crystal	space group	method	remark	result
Tm₅Re₂O₁₂	C2/m	r²SCAN	4f levels left out	hull distance 0.0 meV/atom; crystallographic density Dx 9.84 g/cm³; net moment of the non-4f electrons 1 μB per formula unit; ΔEf with SOC -3.243 eV per atom
YPd₂Ga₂	I4/mmm	r²SCAN	-	unscreened plasma energy of the conduction electrons 5.27 eV; minimum unscreened plasma energy over polarizations 5.12 eV; lowest plasmon energy 13.83 eV; quasi-static Q_LSPR (−ε1/ε2) at 633 nm 1.2; αs (opaque sample) 32 %; visible transmittance T_vis at a film thickness of 10 nm 48 %